Simulation summary

| compound | space group | system | experiment | theory | remark | surface formation energy [J/m²] |
|---|---|---|---|---|---|---|
| magnesia(1 1 0) slab | - | 11.9 Å thick | MgO (Fm-3m): surface energy = 1.2 J/m² (experimental) | DFT-LDA | doubtful: it includes the strain energy of another functional's geometry | 2.5 |
| Cu4OSe(1 1 0) slab | P-43m, cubic | 9.9 Å thick | - | GGA-PBE | doubtful: it includes the strain energy of another functional's geometry | 0.2 |
| CoPt2Cu(1 1 0) slab | Pmmm, orthorhombic | 4.3 Å thick | - | GGA-PBEsol | - | 2.0 |
| D022 TiAl3 | I4/mmm | (100) surface, 11.5 Å film | - | BLYP | doubtful: it includes the strain energy of another functional's geometry | 1.3 |
| ordered Li2Ge0.5Si0.5S3(0 1 0) slab | Cm, monoclinic | 5.9 Å thick | - | MACE-MPA-0 (machine-learned potential) | - | 0.3 |
| fcc cobalt(0 0 1) slab | - | 8.7 Å thick | Co (Fm-3m): mean surface energy = 2.282 J/m² (high temperature, near melting point) | EAM (force field) | - | 2.4 |
| rock-salt scandium mononitride(0 0 1) slab | - | 15.8 Å thick | - | PET-OMAD-S (machine-learned potential) | - | 1.4 |
| beta-silicon nitride(0001) slab | P63/m, hexagonal | 5.8 Å thick | Si3N4 (phase not stated): mean surface energy = 1.8 J/m² (clean powder surface) | GGA-PBEsol | - | 2.8 |
| Cd2HgZn2S5 | R3m | (11-20) surface, 4.0 Å film | - | PET-MAD-S 1.6 (machine-learned potential) | - | 0.3 |
| rock-salt lithium iodide(0 0 1) slab | - | 8.9 Å thick | - | DFT-LDA | doubtful: it includes the strain energy of another functional's geometry | 0.2 |
| ZrRuSi2(0 1 0) slab | Pmc21, orthorhombic | 7.1 Å thick | - | GGA-PBEsol | - | 2.7 |
| ordered Mg0.2Zn0.8Se0.2Te0.8(1 0 0) slab | Imm2, orthorhombic | 4.4 Å thick | - | GGA-PBE | - | 0.2 |
| Cd2HgSeTe2 | P3m1 | (11-20) surface, 6.7 Å film | - | r²SCAN | doubtful: it includes the strain energy of another functional's geometry | 0.3 |
| germanium antimonide(0 0 1) slab | Fm-3m, cubic | 5.7 Å thick | - | DFT-LDA | - | 0.3 |
| MgCd2Se3 | P63mc | (10-10) surface, 11.3 Å film | - | GGA-PBE | - | 0.3 |
| hcp scandium(0001) slab | - | 5.1 Å thick | - | GGA-PBEsol | - | 1.3 |
| titanium mononitride(0 0 1) slab | - | 12.7 Å thick | - | LDA (VWN) | doubtful: it includes the strain energy of another functional's geometry | 1.7 |
| potassium chromium disulfide(11-20) slab | R-3m, rhombohedral | 3.6 Å thick | - | CHGNet 0.3.0 (machine-learned potential) | - | 0.1 |
| In3P2As(11-20) slab | P3m1, trigonal | 10.5 Å thick | - | PW91 | doubtful: it includes the strain energy of another functional's geometry | 0.5 |
| titania(0 1 0) slab | Pnma, orthorhombic | 3.8 Å thick | TiO2 (rutile, P42/mnm): mean surface energy = 2.2 J/m² (surface enthalpy) | DFT-LDA | doubtful: it includes the strain energy of another functional's geometry | 0.5 |
| AlBN2(11-20) slab | P3m1, trigonal | 7.1 Å thick | - | WC | doubtful: it includes the strain energy of another functional's geometry | 1.1 |
| Pb2SSe | P4mm | (110) surface, 15.3 Å film | - | GGA-PBE | - | 0.2 |
| rock-salt LiCl | Fm-3m | (110) surface, 14.3 Å film | - | PBE+D3 | doubtful: it includes the strain energy of another functional's geometry | 0.6 |
| TiGeSi | Fdd2 | (010) surface, 10.7 Å film | - | GGA-PBE | doubtful: it includes the strain energy of another functional's geometry | 1.7 |
| Zr2Si | I4/mcm | (101) surface, 10.3 Å film | - | DFT-LDA | doubtful: it includes the strain energy of another functional's geometry | 2.3 |
| chalcopyrite cadmium germanium arsenide(1 1 0) slab | - | 16.8 Å thick | - | PET-OMat-S (machine-learned potential) | - | 0.4 |
| Hf3CN2 | P-3m1 | (10-10) surface, 5.6 Å film | - | PET-OMAD-S (machine-learned potential) | - | 3.0 |
| bcc potassium metal(1 1 1) slab | - | 7.6 Å thick | K (bcc, Im-3m): mean surface energy = 0.149 J/m² | r²SCAN | doubtful: it includes the strain energy of another functional's geometry | 0.1 |
| LaAuO2(11-20) slab | R-3m, rhombohedral | 7.8 Å thick | - | MS2 | doubtful: it includes the strain energy of another functional's geometry | 0.7 |
| nickel(1 1 1) slab | - | 10.0 Å thick | Ni (Fm-3m): mean surface energy = 1.86 J/m² (in ultra high vacuum or helium) | MACE-MPA-0 (machine-learned potential) | - | 2.6 |
| cuprite dicopper oxide(1 1 1) slab | - | 9.8 Å thick | - | PBE+U | doubtful: it includes the strain energy of another functional's geometry | 0.7 |
| Ta2Mo2CN(1 0 0) slab | I-4m2, tetragonal | 4.3 Å thick | - | GGA-PBE | doubtful: it includes the strain energy of another functional's geometry | 2.1 |